First-principles data

Compound & Space group & Case & Method & Quadrupole coupling eQVzz/h of ¹⁷O [MHz] & Net spin on the atom (in its Voronoi cell) [electrons] \\
\hline
HfZrO₄ & Pc & Si on the Hf site, polar orthorhombic phase, Hf and Zr in alternate (001) planes, charge -1, spin 1/2, about C1 symmetry, nucleus: O with 2 Zr at 2.06 to 2.14 Å and 1 Hf at 2.09 Å, 2.8 Å from the atom with the most spin & r2SCAN on HSE06 geometries & 1.36 & 0.040 \\